## trigonal Al2NP (P3m1), (11-20) slab, 5.2 Å film
PBE results
remark: doubtful: it includes the strain energy of another functional's geometry
surface energy γ: 0.66 J/m^2

## monoclinic Co3Pd4 (C2/m), (100) slab, 10.5 Å film
PBEsol results
remark: doubtful: it includes the strain energy of another functional's geometry
surface energy γ: 2.10 J/m^2

## monoclinic In2GaAlAs3P (Cm), (010) slab, 10.3 Å film
PBE results
remark: doubtful: it includes the strain energy of another functional's geometry
surface energy γ: 0.59 J/m^2

## InN (indium(III) nitride), (10-10) slab, 9.3 Å film
PBE results
surface energy γ: 1.17 J/m^2

## zircon-type LuVO4 (I41/amd), (110) surface, 10.0 Å film
SevenNet-0 (machine-learned potential) results
surface energy γ: 0.78 J/m^2

## trigonal TaWN2 (P3m1), (11-20) slab, 7.6 Å film
PBEsol results
remark: doubtful: the cells may differ in a second way, such as a distortion that only some of them made, so their differences needn't come from the stated change
surface energy γ: 1.51 J/m^2

## WMoGeSi3 (Amm2), (010) surface, 6.8 Å film
PET-OMat-S (machine-learned potential) results
surface energy γ: 1.86 J/m^2

## Mg3SSe2 (I-4m2), (100) surface, 6.2 Å film
r2SCAN results
remark: doubtful: it includes the strain energy of another functional's geometry
surface energy γ: 0.61 J/m^2

## chromium gallium carbide MAX phase, (10-10) slab, 12.3 Å film
PBEsol results
surface energy γ: 2.84 J/m^2

## In2GaAsSb2 (Imm2), (010) surface, 6.7 Å film
PET-OMat-S (machine-learned potential) results
surface energy γ: 0.39 J/m^2

## RbScO2 (P63/mmc), (11-20) surface, 4.9 Å film
r2SCAN results
remark: doubtful: it includes the strain energy of another functional's geometry
surface energy γ: 1.03 J/m^2

## monoclinic NbP2 (niobium diphosphide) (C2/m), (100) slab, 3.9 Å film
rev-vdW-DF2 results
surface energy γ: 2.30 J/m^2

## tetragonal Li2CaSi (P4/mmm), (110) slab, 5.0 Å film
PBE results
surface energy γ: 0.40 J/m^2

## monoclinic Pt3Pd2 (C2/m), (001) slab, 8.7 Å film
EAM (force field) results
surface energy γ: 2.03 J/m^2

## Pt3Al (I4/mcm), (101) surface, 8.9 Å film
PBE results
remark: doubtful: it includes the strain energy of another functional's geometry
surface energy γ: 1.70 J/m^2

## trigonal LuYO3 (P3m1), (11-20) slab, 5.4 Å film
PBEsol results
surface energy γ: 1.67 J/m^2

## monoclinic Ni3Al4 (C2/m), (001) slab, 4.5 Å film
vdW-DF-cx results
remark: doubtful: it includes the strain energy of another functional's geometry
surface energy γ: 1.88 J/m^2

## orthorhombic NbMo (Cmmm), (010) slab, 18.2 Å film
PET-OMAD-S (machine-learned potential) results
surface energy γ: 2.56 J/m^2

## orthorhombic TiNbO4 (Cmmm), (010) slab, 6.7 Å film
LDA results
surface energy γ: 0.78 J/m^2

## rhombohedral ordered NaCl0.5Br0.5 (R-3m), (11-20) slab, 15.9 Å film
PET-OMat-S+D3(BJ) (machine-learned potential) results
surface energy γ: 0.45 J/m^2

## 4H-zinc(II) selenide (P6_3mc), (10-10) slab, 10.3 Å film
Stillinger-Weber (force field) results
surface energy γ: 0.82 J/m^2
measured: ZnSe (F-43m): surface energy = 0.6 J/m² ((110) face, fracture energy, fracture experiments)

## CaF2 (Pmc21), (010) surface, 4.2 Å film
PBE results
surface energy γ: 0.54 J/m^2
measured: CaF2 (phase not stated): surface energy = 0.45 J/m² (78 K)

## tetragonal Hf2Ag (I4/mmm), (100) slab, 6.4 Å film
PBEsol results
remark: doubtful: it includes the strain energy of another functional's geometry
surface energy γ: 2.22 J/m^2

## cubic MnTe2 (manganese ditelluride) (Pa-3), (001) slab, 12.6 Å film
PBE results
remark: doubtful: it includes the strain energy of another functional's geometry
surface energy γ: 0.29 J/m^2